According to HSE06-D3(BJ)//r2SCAN+rVV10, HfCl4 adsorbed on a full inhibitor layer of aniline (bound by aniline + OH* → C6H6N* + H2O; 3.3 per nm²) on hexagonal La2O3(0001) surface with a hydroxyl density of 10.0 OH/nm² (slab cell with a surface area of 1.20 nm²) (remark: not checked against measurements; the slab has a lower form; the surface has many forms, and lower ones may exist) has a molecular adsorption energy (negative if bound) of -0.85 eV. At the RPBE//r2SCAN+rVV10 level, H2 adsorbed on a full inhibitor layer of trimethylamine (bound by NMe3 → C3H8N* + ½ H2; 3.4 per nm²) on clean tungsten (110) surface (slab cell with a surface area of 1.48 nm²) (remark: r2SCAN+rVV10 missed its lab check on layers' densities and losses) shows a molecular adsorption energy (negative if bound) of 0.05 eV. According to optB88-vdW//r2SCAN+rVV10, MoCl5 adsorbed on a full inhibitor layer of benzoic acid (bound by PhCOOH + OH* → C7H5O2* + H2O; 3.4 per nm²) on amorphous SiO2 with 4.1 OH per nm² (1.45 nm² cell) (remark: not checked against measurements; one patch of a glass that a learned potential made; the slab has a lower form) has a molecular adsorption energy (negative if bound) of -0.88 eV. At the HSE06-D3(BJ)//r2SCAN+rVV10 level, GeCl4 adsorbed on amorphous HfO2 surface with an OH density of 6.7 nm⁻² (slab cell with a surface area of 1.19 nm²) (remark: not checked against measurements; one patch of a glass that a learned potential made) shows a molecular adsorption energy (negative if bound) of -1.44 eV. At the optB88-vdW//r2SCAN+rVV10 level, MoO2Cl2 adsorbed on a full inhibitor layer of aniline (bound by aniline → C6H6N* + ½ H2; 3.7 per nm²), less one molecule per cell, on clean copper (110) surface (slab cell with a surface area of 1.08 nm²) (remark: not checked against measurements) shows a molecular adsorption energy (negative if bound) of -2.28 eV. At the ωB97M-V//r2SCAN+rVV10 level, (cyclopentadienyl)indium adsorbed on a full inhibitor layer of (dimethylamino)trimethylsilane (bound by SiMe3(NMe2) + H* → SiC3H9* + C2H7N; 2.7 per nm²) on amorphous Al2O3 surface with an OH density of 7.2 nm⁻² (slab cell with a surface area of 1.11 nm²) (remark: not checked against measurements; one patch of a glass that a learned potential made; the slab has a lower form) shows a molecular adsorption energy (negative if bound) of -0.74 eV. According to optB88-vdW//r2SCAN+rVV10, MoF6 adsorbed on a full inhibitor layer of acetylacetone (enol) (bound by Hacac → C5H7O2* + ½ H2; 3.3 per nm²) on clean molybdenum (110) surface (slab cell with a surface area of 1.54 nm²) (remark: not checked against measurements; the adsorbed precursor is ionized, so this holds only at about one per cell) has a molecular adsorption energy (negative if bound) of -1.59 eV. According to optB88-vdW//r2SCAN+rVV10, MoCl5 adsorbed on a full inhibitor layer of butanoic acid (bound by nPrCOOH → C4H7O2* + ½ H2; 5.6 per nm²), less one molecule per cell, on clean TiN(100) surface (slab cell with a surface area of 1.78 nm²) (remark: not checked against measurements; it binds more strongly between the inhibitors; the adsorbed precursor is ionized, so this holds only at about one per cell) has a molecular adsorption energy (negative if bound) of -1.88 eV. At the optB88-vdW//r2SCAN+rVV10 level, H2 adsorbed on Si(100)-(2×1), with one H on each dimer atom, carrying the product of Mo(C6H6)2 → Mo(C6H6)* + C6H6 (slab cell with a surface area of 1.18 nm²) (remark: not checked against measurements; a bond of the adsorbed molecule is much longer than in the gas; the precursor's own reaction is doubtful) shows a molecular adsorption energy (negative if bound) of -0.66 eV. At the rev-vdW-DF2//r2SCAN+rVV10 level, tricarbonyl(trimethylenemethane)ruthenium adsorbed on a full inhibitor layer of 1,3-diisopropylimidazol-2-ylidene (bound by IiPr → C9H15N2* + ½ H2; 1.9 per nm²), less one molecule per cell, on clean ruthenium (0001) surface (slab cell with a surface area of 1.57 nm²) (remark: not checked against measurements) shows a molecular adsorption energy (negative if bound) of -3.35 eV.